a-InGaZnO4 model prepared by cooling at 270 K/ps, In atom (neighbours O at 2.03, 2.05, 2.21, 2.25 and 2.31 Å; nearest metal Ga at 2.88 Å; 2.4 Å from the defect) at an O vacancy (charge +2; the missing O was bonded to 2 In and 2 Zn; nearest metals In at 2.2 Å, In at 2.4 Å, Zn at 2.7 Å, Zn at 2.9 Å and Zn at 3.1 Å) | DFT (r2SCAN) (remark: such values missed their lab check, which had only other elements; a learned potential made the glass; the sign means little, as η is near 1) | quadrupole coupling C_Q of ¹¹⁵In -300 MHz | field-gradient asymmetry η 0.91